r²SCAN+rVV10 gives C7H5ClN2O2 (P-1, triclinic) an average electron effective mass of 3.30 m₀.
r²SCAN+U predicts that Ca2O6TaW (P2_1/c, monoclinic) has an average electron effective mass of 2.40 m₀.
r²SCAN+rVV10 predicts that C10H16N6O4S (P-1, triclinic) has an average electron effective mass of 15.00 m₀.
r²SCAN predicts that Mg3N2 (R-3c, rhombohedral) has an average electron effective mass of 0.21 m₀.
r²SCAN gives AsN3Th3 (R-3, rhombohedral) an average electron effective mass of 0.44 m₀.
r²SCAN predicts that As4Be3K2Si (C222, orthorhombic) has an average electron effective mass of 0.53 m₀.
r²SCAN gives O6V2Zn (P-31m, trigonal) an average electron effective mass of 3.40 m₀.
r²SCAN gives Ag2CuO7P2 (C2/c, monoclinic) an average electron effective mass of 21.00 m₀.
r²SCAN predicts that BiInS4Zn (Imma, orthorhombic) has an average electron effective mass of 0.24 m₀.
r²SCAN+rVV10 predicts that BrCl4LiSn2 (C2/m, monoclinic) has an average electron effective mass of 0.49 m₀.
r²SCAN gives AgBi3O6 (P2/m) an average electron effective mass of 1.80 m₀.
r²SCAN+rVV10 gives Cd2GaNaTe4 (I-42m, tetragonal) an average electron effective mass of 0.15 m₀.
r²SCAN predicts that Cs3F5OZr (I4mm, tetragonal) has an average electron effective mass of 0.50 m₀.
r²SCAN+rVV10 predicts that AsLaSeSr (R3m, rhombohedral) has an average electron effective mass of 0.37 m₀.
r²SCAN+rVV10 predicts that Cl6InPbRb (P-31c, trigonal) has an average electron effective mass of 2.40 m₀.
r²SCAN+rVV10 predicts that C16H15NO3 (P-1) has an average electron effective mass of 25.00 m₀.